Compound	System	Functional	Remark	Result
t-phase HfO$_2$ (P42/nmc) with 12.5% Gd (cation-site basis) and 3.12% compensating O vacancies (O-site basis)	on a (001) polar-phase template at -2% epitaxial strain, in its own energetically favored orientation, one Hf$_{28}$Gd$_4$O$_{62}$ quasirandom configuration	DFT-r2SCAN	the same calculation in r2SCAN+rVV10 missed its lab check; the tetragonal cell is distorted, and is tetragonal only on average	mean static permittivity (at fixed strain) 30.0; static permittivity normal to the film (at fixed strain, with its fourfold axis along the film's normal) 27.9; lowest principal static permittivity (at fixed strain) 26.6; middle principal static permittivity (at fixed strain) 28.0; highest principal static permittivity (at fixed strain) 35.3
polar orthorhombic (Pca21) Hf0.5Zr0.5O2 with Be on 3.12% of the cation sites and compensating vacancies on 1.56% of the O sites	(001) film at 0% biaxial strain, one quasi-random Zr16Hf15BeO63 cell	DFT-r2SCAN	not checked against measurements	mean static permittivity (at fixed strain) 23.3; static permittivity normal to the film (at fixed strain) 24.9; mean optical permittivity 4.78; static permittivity along the long axis a (at fixed strain) 19.9; static permittivity along b (at fixed strain) 25.1; static permittivity along the polar axis c (at fixed strain) 24.9
SrTiO$_3$ (perovskite, 8 f.u. cell, 4 Ca in place of Sr)	one quasi-random cell, (001) film clamped to the lattice of LaNiO3, space group Pm, pseudocubic axes a ≤ b, single domain at 0 K and fixed strain	r2SCAN+rVV10 with PBEsol's Born charges and ε∞	this method missed its lab check; the perovskite cell's tilts and polarity may come from its cation order; for one orientation of the dopants; the cell is polar, so this may be a frozen ferroelectric's response; omits the quantum motion that keeps real SrTiO3 non-polar	mean static permittivity 101; static permittivity normal to the film 55.1; static permittivity along a 101; static permittivity along b 145; static permittivity along c 55.1
rutile TiO2 with 1 Al for Ti and 1 Ta for Ti in 8 formula units	lowest arrangement found, (101) film clamped to the lattice of MoO2, space group P1, the ideal rutile cell's axes, single domain at 0 K and fixed strain	r2SCAN+rVV10 with PBEsol's Born charges and ε∞	this method missed its lab check; a very soft mode makes the permittivity uncertain normal to the film; for one orientation of the dopants; the cell is polar, so this may be a frozen ferroelectric's response; undoped rutile TiO2 comes out much too soft	mean static permittivity 153; static permittivity normal to the film 123; static permittivity along a 156; static permittivity along b 206; static permittivity along c 95.1
HfO$_2$ in the polar orthorhombic Pca2_1 structure with La replacing 6.25% and Y replacing 6.25% of the cations, charge-balanced by vacancies on 3.12% of the O sites	zero stress, one Hf$_{28}$La$_2$Y$_2$O$_{62}$ special quasirandom structure (SQS)	DFT (LDA)	-	mean static permittivity (at fixed strain) 24.6; static permittivity along the long axis a (at fixed strain) 20.3; static permittivity along b (at fixed strain) 24.1; static permittivity along the polar axis c (at fixed strain) 29.4
rock-salt-structured MgO with Mg-site Be substitution (4 in 16 f.u.)	one quasi-random cell, (111) film at +2% biaxial strain, space group P1, pseudocubic axes a ≤ b ≤ c, single domain at 0 K and fixed strain	DFT-PBEsol	the same calculation in r2SCAN+rVV10 missed its lab check; for one orientation of the dopants; r2SCAN+rVV10 misses the rise in permittivity seen in real (Be,Mg)O films	mean static permittivity 10.8; static permittivity normal to the film 10.2; static permittivity along a 10.4; static permittivity along b 10.9; static permittivity along c 11.1
Sb-doped polar orthorhombic HfO$_2$ (Pca2₁) with Sb on 18.8% of cation sites and charge-compensating vacancies on 4.69% of O sites	zero stress, one Hf$_{26}$Sb$_6$O$_{61}$ special quasirandom structure (SQS)	r2SCAN+rVV10	-	mean static permittivity (at fixed strain) 23.8; static permittivity along the long axis a (at fixed strain) 21.4; static permittivity along b (at fixed strain) 24.7; static permittivity along the polar axis c (at fixed strain) 25.4
perovskite-type PbTiO$_3$	(001) film at 0% biaxial strain, space group Amm2, pseudocubic axes a ≤ b, single domain at 0 K and fixed strain	DFT-PBEsol	the same calculation in r2SCAN+rVV10 missed its lab check; functionals disagree over twofold along one direction; the cell is polar, so this may be a frozen ferroelectric's response	mean static permittivity 290; static permittivity normal to the film 331; static permittivity along a 269; static permittivity along b 269; static permittivity along c 331
anatase cell of 16 TiO$_2$ units with 1 Be and 2 Ta occupying Ti positions	stress-free P1 cell, most stable atomic arrangement found, axes from the ideal anatase lattice (a ≤ b), evaluated for a single domain at 0 K with strain clamped	DFT (LDA)	the same calculation in r2SCAN+rVV10 missed its lab check; the cell is polar, so this may be a frozen ferroelectric's response	mean static permittivity 41.9; static permittivity along a 53.9; static permittivity along b 47.7; static permittivity along c 24.2
Ce-doped monoclinic ZrO$_2$ (P21/c) with 12.5% of cation sites substituted	on a (111) polar-phase template at +2% epitaxial strain, in its own energetically favored orientation, one Zr$_{28}$Ce$_4$O$_{64}$ quasirandom configuration	DFT-r2SCAN	not checked against measurements	mean static permittivity (at fixed strain) 24.0; static permittivity normal to the film (at fixed strain, with its long axis at about 55° to the film's normal, its twofold axis at about 55° to the film's normal and the normal within its obtuse angle) 24.8; mean optical permittivity 5.25; lowest principal static permittivity (at fixed strain) 21.0; middle principal static permittivity (at fixed strain) 25.0; highest principal static permittivity (at fixed strain) 26.1
P21/c monoclinic phase of Hf$_{0.5}$Zr$_{0.5}$O$_2$ with Cr dopants at 18.8% of cation sites and charge-neutralizing O vacancies at 4.69% of sites	zero stress, one Hf$_{13}$Zr$_{13}$Cr$_6$O$_{61}$ special quasirandom structure (SQS)	r2SCAN+rVV10	the atoms moved further after the cell was relaxed, which leaves some stress	mean static permittivity (at fixed strain) 18.3; lowest principal static permittivity (at fixed strain) 16.2; middle principal static permittivity (at fixed strain) 18.9; highest principal static permittivity (at fixed strain) 19.7
polar o-phase (Pca21) Hf$_{0.5}$Zr$_{0.5}$O$_2$ containing uncompensated O vacancies at a site concentration of 1.56%	zero stress, one Hf$_{16}$Zr$_{16}$O$_{63}$ special quasirandom structure (SQS)	DFT (LDA)	not checked against measurements	mean static permittivity (at fixed strain) 22.8; mean optical permittivity 5.56; static permittivity along the long axis a (at fixed strain) 20.3; static permittivity along b (at fixed strain) 25.0; static permittivity along the polar axis c (at fixed strain) 23.1
Pca2₁ ZrO$_2$ with Lu on 3.12% and Nb on 3.12% of the cation sites	zero stress, one Zr$_{30}$LuNbO$_{64}$ special quasirandom structure (SQS)	r2SCAN+rVV10	-	mean static permittivity (at fixed strain) 25.3; static permittivity along the long axis a (at fixed strain) 21.7; static permittivity along b (at fixed strain) 27.3; static permittivity along the polar axis c (at fixed strain) 27.0
Mn-doped polar orthorhombic Hf$_{0.5}$Zr$_{0.5}$O$_2$ (Pca2₁) with Mn on 9.38% of cation sites and charge-compensating vacancies on 4.69% of O sites	zero stress, one Zr$_{15}$Hf$_{14}$Mn$_3$O$_{61}$ special quasirandom structure (SQS)	DFT-PBEsol	-	mean static permittivity (at fixed strain) 25.8; static permittivity along the long axis a (at fixed strain) 21.8; static permittivity along b (at fixed strain) 26.8; static permittivity along the polar axis c (at fixed strain) 28.9
La-doped polar orthorhombic Hf$_{0.5}$Zr$_{0.5}$O$_2$ (Pca2₁) with La on 6.25% of cation sites and charge-compensating vacancies on 1.56% of O sites	(001) epitaxial film, -1% biaxial strain, alloy modeled by one Hf$_{15}$Zr$_{15}$La$_2$O$_{63}$ SQS	DFT-r2SCAN	not checked against measurements	mean static permittivity (at fixed strain) 23.8; static permittivity normal to the film (at fixed strain) 26.1; mean optical permittivity 4.84; static permittivity along the long axis a (at fixed strain) 20.9; static permittivity along b (at fixed strain) 24.4; static permittivity along the polar axis c (at fixed strain) 26.1
t-phase ZrO$_2$ (P42/nmc) with 6.25% Yb (cation-site basis) and 1.56% compensating O vacancies (O-site basis)	zero stress, one Zr$_{30}$Yb$_2$O$_{63}$ special quasirandom structure (SQS)	DFT-HSE06	the same calculation in r2SCAN+rVV10 missed its lab check	mean static permittivity (at fixed strain) 43.3; lowest principal static permittivity (at fixed strain) 20.6; middle principal static permittivity (at fixed strain) 53.4; highest principal static permittivity (at fixed strain) 55.7